r2SCAN run on Sr2SbBr (space group R-3m), (11-20) surface, 7.1 Å film finished: surface energy = 0.6 J/m²
r2SCAN run on FeRhCu2 (space group I-4m2), (100) surface, 5.5 Å film finished: surface energy = 2.1 J/m²
r2SCAN run on SrMgZn2Ge2(11-20) slab (space group P-3m1, trigonal), film thickness 8.6 Å finished: surface energy = 0.7 J/m²
WC run on BaSr3Pd (space group Cmc21), (110) surface, 14.8 Å film (remark: doubtful: it includes the strain energy of another functional's geometry) finished: surface energy = 0.7 J/m²
HSE06 run on CsLaTe2(11-20) slab (space group R-3m, rhombohedral), film thickness 14.1 Å finished: surface energy = 0.4 J/m²
MACE-MPA-0 (machine-learned potential) run on Hf2VCN2(11-20) slab (space group P3m1, trigonal), film thickness 4.7 Å finished: surface energy = 2.6 J/m²
r2SCAN+SOC run on WAg(100) slab (space group Cmme, orthorhombic), film thickness 4.7 Å finished: surface energy = 1.9 J/m²
r2SCAN+SOC run on LaRhSn2(001) slab (space group Cmcm, orthorhombic), film thickness 4.6 Å (remark: doubtful: it includes the strain energy of another functional's geometry) finished: surface energy = 1.0 J/m²
PBEsol run on Ta2Mo5 (space group R-3m), (0001) surface, 12.8 Å film finished: surface energy = 3.2 J/m²
SevenNet-0 (machine-learned potential) run on Zr5TiZn6(010) slab (space group Cmmm, orthorhombic), film thickness 6.9 Å finished: surface energy = 1.5 J/m²
PBEsol run on Li2CaI4(110) slab (space group C2/m, monoclinic), film thickness 4.3 Å finished: surface energy = 0.2 J/m²
PBEsol run on Ta2NbRu(110) slab (space group Fm-3m, cubic), film thickness 6.8 Å finished: surface energy = 2.9 J/m²
SevenNet-l3i5 (machine-learned potential) run on BaNi3Ga2(001) slab (space group P-1, triclinic), film thickness 13.9 Å (remark: doubtful) finished: surface energy = 0.4 J/m²
r2SCAN run on SrO3 (space group Aea2), (100) surface, 17.6 Å film finished: surface energy = 0.6 J/m²
r2SCAN+D3(BJ) run on Zr5TaZn4(110) slab (space group P4/mmm, tetragonal), film thickness 4.7 Å finished: surface energy = 2.1 J/m²
PBEsol run on Au3ZnSn3(0001) slab (space group R-3, rhombohedral), film thickness 11.5 Å finished: surface energy = 0.4 J/m²
EAM (force field) run on Ti4W(010) slab (space group P21/m, monoclinic), film thickness 9.1 Å finished: surface energy = 1.6 J/m²
BEEF-vdW run on Au4Cu2Zn3(001) slab (space group C2/m, monoclinic), film thickness 5.9 Å (remark: doubtful: it includes the strain energy of another functional's geometry) finished: surface energy = 0.7 J/m²
r2SCAN run on MnIr3(11-20) slab (space group P-6m2, hexagonal), film thickness 4.0 Å (remark: doubtful: it includes the strain energy of another functional's geometry) finished: surface energy = 3.0 J/m²
r2SCAN+SOC run on Nb7Rh6 (space group R-3m), (10-11) surface, 4.4 Å film (remark: doubtful: it includes the strain energy of another functional's geometry) finished: surface energy = 2.6 J/m²
r2SCAN run on BaSbO2Cl(100) slab (space group Cmcm, orthorhombic), film thickness 5.8 Å finished: surface energy = 0.7 J/m²
r2SCAN+SOC run on RbLi2F3(100) slab (space group Immm, orthorhombic), film thickness 7.7 Å finished: surface energy = 0.5 J/m²
r2SCAN run on CaPt3Si(100) slab (space group I4mm, tetragonal), film thickness 6.0 Å finished: surface energy = 1.5 J/m²
PBEsol run on FrCdI3(001) slab (space group C2/m, monoclinic), film thickness 12.2 Å finished: surface energy = 0.0 J/m²
EAM (force field) run on NiAu5(100) slab (space group C2/m, monoclinic), film thickness 13.1 Å finished: surface energy = 1.1 J/m²
MS2 run on Ca2Ta2O7(110) slab (space group C2/m, monoclinic), film thickness 16.3 Å (remark: doubtful: it includes the strain energy of another functional's geometry) finished: surface energy = 0.8 J/m²
PET-MAD-S 1.6 (machine-learned potential) run on Sr4IrPd(001) slab (space group C2/c, monoclinic), film thickness 9.6 Å finished: surface energy = 0.5 J/m²
HSE06 run on LaYBi (space group P4/nmm), (100) surface, 11.5 Å film (remark: doubtful: it includes the strain energy of another functional's geometry) finished: surface energy = 0.9 J/m²
r2SCAN+SOC run on imiterite (Ag2HgS2) (space group P21/c), (010) surface, 7.9 Å film (remark: doubtful: it includes the strain energy of another functional's geometry) finished: surface energy = 0.5 J/m²
r2SCAN run on Pd2NiSn4 (space group R-3m), (10-11) surface, 10.8 Å film finished: surface energy = 0.8 J/m²
SevenNet-l3i5 (machine-learned potential) run on wurtzite CdO(11-20) slab, film thickness 7.2 Å finished: surface energy = 0.7 J/m² [experimental value: CdO (Fm-3m): mean surface energy 0.5 J/m² (rough surface enthalpy from heat of dissolution of powder, heat of solution calorimetry)]
MACE-MPA-0 (machine-learned potential) run on LaIrAl2 (space group R3m), (11-20) surface, 4.4 Å film finished: surface energy = 1.1 J/m²